DFT results

compound, symmetry, system, functional, remark, result, observed
alpha-Mg2C3, -, -, DD-RSH-CAM+SOC, -, calculated smallest direct gap 4.042 eV, -
LiTaPtHg, F-43m, -, HSE12s, -, volume 15.7 Å³ per atom, -
RuO2, P42/mnm, +1% biaxial strain in the (110) plane, MACE-MPA-0 (machine-learned potential), -, "energy relative to the unstrained cell 2.906 meV/atom; mean in-plane stress, positive in tension 4.237 GPa", -
Sr2CaPbTe4, P2/m, +0.5% uniaxial strain along [001], LAK, -, calculated band gap 2.56 eV, -
Ta8Ag, I4/mmm, -, optPBE-vdW, -, density of states within about 0.2 eV of the Fermi level 0.922 states/eV per atom, -
CoPt2NiSi2, R3m, "(0001) biaxial strain, ε = -0.75%", r2SCAN, -, calculated band gap 0.00 eV, -
RbKSe, P4/nmm, -, PBEsol, -, energy of formation -1.05 eV per atom, -
BaPt2Cu3, P6/mmm, -, PBEsol, -, energy of formation -0.25 eV per atom, -
BaNi2Cd, R-3m, -, HSE06, -, volume 23.0 Å³ per atom, -
RbAuS2, P4/mbm, -, HSEsol, -, calculated smallest direct gap 2.544 eV, -
Ba4PO, P2/m, -, PBEsol, without LO-TO splitting, top optical phonon 244 cm⁻¹, -
Cs2SnHgBr6, R-3, +3.6% biaxial strain in the (0001) plane, PBEsol, -, "energy relative to the unstrained cell 8.649 meV/atom; mean in-plane stress, positive in tension 1.085 GPa", -
Zr2Si, P-62m, -, optB86b-vdW, -, calculated band gap 0.00 eV, "Zr2Si (tetragonal, I4/mcm): band gap 0 eV (metallic, no gap)"
Mg2HgZnS4, P-4m2, -, optB88-vdW, -, energy of formation -1.27 eV per atom, -
BaMn2P2O, P4/mmm, -, PBEsol, -, net moment 0.00 μB per atom, -
ordered SnW0.5Mo0.5S4, P3m1, -, rVV10, -, lowest optical phonon at the zone centre (negative if imaginary) -42.81 cm⁻¹, -
V2BC, Amm2, -, r²SCAN+SOC, -, calculated band gap 0.00 eV, -
Ga2Se2S3, C2/m, -, MACE-MPA-0+D3(BJ) (machine-learned potential), -, energy of formation -0.44 eV per atom, -
Hg2ZnSe3, P3m1, at 8 GPa, SOGGA, -, volume 23.6 Å³ per atom, -
RuIn3, P4_2/mnm, "(110) biaxial strain, ε = -1.2%", PET-OMat-S (machine-learned potential), -, volume 22.7 Å³ per atom, -
LaZrAs, P4/nmm, -, PBEsol, -, density of states within about 0.2 eV of the Fermi level 0.807 states/eV per atom; shear modulus (Hill average) 28.76 GPa; Young's modulus (Hill average) 77.43 GPa; elastic constant C11 115.9 GPa; elastic constant C12 83.49 GPa; elastic constant C13 55.68 GPa, -
Pd4AlGa3, Im-3m, -, MS-PBEl, -, energy of formation -0.71 eV per atom, -
Fr2SbIBr4, I4mm, -, HSE06, -, lowest optical phonon at the zone centre (negative if imaginary) 23.91 cm⁻¹, -
Ag2ZnGa, Fmmm, -, LDA, -, density of states within about 0.4 eV of the Fermi level 0.299 states/eV per atom, -